Simulation summary

With HSE06, as a correction to r2SCAN+rVV10, we obtain for the (001) surface of CaSnF$_6$ (calcium tin fluoride) [P2$_1$/c, #14] an E$_{vac}$ − E$_{VBM}$ (HSE06) of 11.82 eV and an E$_{vac}$ − E$_C$ (HSE06) of 3.91 eV.

Calculations on the Sc-W-Al compound Sc$_2$WAl$_3$ [R-3m, #166] with a learned potential, on a structure that the potential relaxed and DFT didn't yield a volume after relaxation with a machine-learning interatomic potential instead of DFT of 17.90 A^3/atom, a MLFF formation energy E$_{form}$ of the MLFF-optimised structure without DFT re-optimisation of -0.383 eV atom⁻¹ and a machine-learned force field energy above the hull of competing phases (MLFF-optimised geometry, not optimised by DFT) of 22 meV per atom.

Calculations on the Cs-Pt-Cd-In compound CsPt$_3$CdIn$_4$ [P-4m2, #115] with r2SCAN+rVV10 yield a shear modulus of elasticity of 20 GPa and a tensile modulus of 52 GPa.

With r2SCAN, we obtain for Ca3HfZrO7 [P21] a low-frequency dielectric constant of 22.

With r2SCAN, we obtain for the (131) surface of MoGaAl [Cmcm] a surface energy σ of 2.0 J m-2.

With r2SCAN, we obtain for the Zr-Co compound Zr$_3$Co [Pnma, #62] a density ρ of 6.86 g/cm^3, a decomposition energy (negative if stable) of 44 meV per atom, an E$_{coh}$ of 5.55 eV atom⁻¹ and a N(E$_F$) of 1.20 per eV per atom. When Zr3Co (PuBr3 (BRe3) type, Cmcm) is measured, the density is 7.07 g/cm³.

With HSE06, we obtain for LaBiAl$_2$O$_6$ (lanthanum bismuth aluminum oxide) [Imm2, #44] a heat of formation of -2.8 eV atom⁻¹.

With PBEsol, Reuss's bound at 300 K, we obtain for Ti6O11 [C2/m] a PBEsol-calculated K$_{Reuss}$ at 300 K of 164.1 GPa.

With r2SCAN, we obtain for Li2MgF4 [P4122] a bulk elastic modulus of 66 GPa.

Calculations on TiSn$_2$O$_6$ (titanium tin oxide) [Pnn2, #34] with HSE06 yield a heat of formation of -2.2 eV atom⁻¹.

Calculations on the Hf-Pd-Zn compound Hf$_4$Pd$_7$Zn$_4$ [P-43m, #215] (compare: mixture) with RPBE against the same mixture relaxed again yield a RPBE energy relative to the mixture of competing phases of 71 meV per atom.

Calculations on Ge1 Sn1 Te2 [R3m, #160] with HSE06 yield a calculated E$_{gap}$ of 0.6 eV.

With r2SCAN, we obtain for the (210) surface of Ti-Mn-Fe-Co compound TiMnFeCo [F-43m, #216] a workfunction of 4.0 eV.

Calculations on the K-Hg compound K$_2$Hg [P6$_3$/mmc, #194] with r2SCAN+rVV10 yield an exfoliation energy normalised by in-plane area of 23.0 meV/Å² and an exfoliation energy without dispersion correction of 19.6 meV/Å².

With r2SCAN+rVV10, we obtain for Nb$_3$S$_4$ (niobium sulfide) [P6$_3$/m, #176] a shear modulus of elasticity of 55 GPa and a tensile modulus of 139 GPa.

Calculations on an interstitial hydrogen atom in CdSc$_7$In$_8$Te$_{16}$ (cadmium scandium indium telluride) [C2/m, #12] with r2SCAN+rVV10 yield a binding energy of a single interstitial H atom of -0.98 eV, a ΔV on adding one H atom of -13.1 Å3 and a difference in total cell magnetic moment (with minus without one interstitial H atom) of 0.00 Bohr magnetons.

With r2SCAN, we obtain for the (0001) surface of Ge1 Rh1 S4 Tl1 [R-3, #148] an IP of 5.4 eV.

Calculations on Ir1 O32 Sr16 Ta1 Ti6 [P-1, #2] with r2SCANh yield a heat of formation of -3.2 eV atom⁻¹.

With r2SCAN+rVV10, we obtain for RaGe3 [P63/mmc] an average surface energy of the equilibrium crystal shape of 0.58 J m-2, a fraction of the Wulff shape covered by the predominant {hkl} family of 42 %, a particle flatness (Wulff model) of 1.32, an elongation ratio of the Wulff shape of 1, a Wadell sphericity of the Wulff polyhedron of 0.94 and a ΔE$_f$ (5 nm particle) of -0.220 eV atom⁻¹.

Calculations on Mg6 Mo1 O32 Te3 Zn14 [C2, #5] with HSE06 yield a heat of formation of -1.7 eV atom⁻¹.

With HSE06, we obtain for Ac$_2$O$_3$ (actinium oxide) [Ia-3, #206] a heat of formation of -3.4 eV atom⁻¹.

Calculations on VW [Pm-3m] with PBEsol yield a density ρ of 13.77 g/cm^3, a decomposition energy (negative if stable) of 0 meV per atom and a N(E$_F$) of 0.78 per eV per atom.

Calculations on the Sc-In-Sn compound Sc$_5$In$_7$Sn$_8$ [I4/m, #87] with r2SCAN yield a density ρ of 7.01 g/cm^3, an E$_{coh}$ of 3.47 eV atom⁻¹ and a N(E$_F$) of 0.375 per eV per atom.

With r2SCAN+rVV10, we obtain for KSr2Cr4P4 [P4mm] a net magnetic moment μ of 0.0 μ_B/atom.